{"formula": "Ge3Si3P4As2", "case": "S substituting for As (next to 2 Ge and 1 Si) in a sheet, 16.7% S", "xc": "DFT (PBEsol)", "remark": "doubtful", "E_vac − EF [eV]": 3.95}
{"formula": "ruthenium(IV) oxide (100) surface", "sg": "P42/mnm", "case": "8.9-Å-thick slab", "xc": "DFT (PBE)", "density of states within about 0.2 eV of the Fermi energy [states/eV per atom]": 0.594}
{"formula": "Co2Fe3", "sg": "R-3m", "xc": "BLYP", "magnetic moment [μB per atom]": 2.25}
{"formula": "MoNbC2", "sg": "Pmm2", "case": "neutral carbon-site vacancy (V_C) (next to 4 Mo and 2 Nb), 32 atoms/cell", "xc": "r2SCAN meta-GGA", "mean radial displacement of the defect's first coordination shell (positive outward) [Å]": 0.050, "max. displacement of host atoms [Å]": 0.053}
{"formula": "rutile-type zirconium dioxide (001) surface", "case": "6.5-Å-thick slab", "xc": "r2SCAN meta-GGA", "EA [eV]": 2.26, "lab value": "ZrO2 (phase not stated): electron affinity = 2.07 eV"}
{"formula": "Pt6ZrLi", "sg": "P4/mmm", "xc": "DFT (PBE)", "lattice parameter a [Å]": 3.993, "length of lattice vector c [Å]": 7.815, "crystal density [g/cm^3]": 16.91, "average distance from each atom to its closest neighbor [Å]": 2.768, "average distance from Li to its 12 nearest neighbors [Å]": 2.774}
{"formula": "Au2AgSn", "sg": "Cmcm", "case": "(001) surface, 9.9 Å film", "xc": "DFT (PBEsol)", "E_vac − EF [eV]": 4.67}
{"formula": "zinc-blende indium(III) phosphide (110) surface", "sg": "F-43m", "case": "16.8-Å-thick slab", "xc": "DFT (PBE)", "EA [eV]": 4.28, "lab value": "electron affinity = 4.38 eV (single crystal, (110) face, photoelectric threshold minus gap)"}
{"formula": "Tl2MnGeTe4", "sg": "I-42m", "case": "Sn substituting for Ge, 1 in 4", "xc": "DFT (PBEsol)", "lattice parameter a [Å]": 8.330, "length of lattice vector c [Å]": 6.786, "⟨d⟩ from the doped site to its 4 NNs [Å]": 2.784, "relative change in volume per atom [%]": 0.842}
{"formula": "CuAu-type BiLi (110) surface", "case": "9.4-Å-thick slab", "xc": "r2SCAN+D3(BJ)", "remark": "doubtful", "density of states within about 0.2 eV of the Fermi energy [states/eV per atom]": 0.474}
{"formula": "Rb2PtCl3Br3", "sg": "R3m", "xc": "PET-OMAD-S (machine-learned potential)", "bulk modulus B0 [GPa]": 15}
{"formula": "rutile-type silicon dioxide", "case": "antimony-for-silicon substitution (Sb_Si), 1-in-8 replacement", "xc": "LAK", "remark": "doubtful: it includes the strain energy of another functional's geometry", "energy of substitution [eV]": 7.85}
{"formula": "Ga4P3As", "sg": "Cm", "xc": "r2SCAN meta-GGA", "mean electronic dielectric constant ε∞": 9.830, "directionally averaged long-wavelength refractive index": 3.135}
{"formula": "In3PAs2", "sg": "Imm2", "case": "(100) surface, 4.3 Å film", "xc": "HSE06 hybrid DFT", "valence band maximum below the vacuum level [eV]": 5.58}
{"formula": "AuPd", "sg": "R-3m", "case": "indium-for-palladium substitution (In_Pd), +0.8% (0001) biaxial strain ({111} of the parent cubic lattice), 1 out of 16 replaced", "xc": "DFT (PBEsol)", "density of states within about 0.4 eV of the Fermi energy [states/eV per atom]": 0.555}
{"formula": "hcp palladium (0001) surface", "sg": "P63/mmc", "case": "6.8-Å-thick slab", "xc": "DFT (PBEsol)", "E_vac − EF [eV]": 5.46, "lab value": "Pd (Fm-3m): work function = 5 eV (polycrystal, outgassed and annealed at high temperature in high vacuum)"}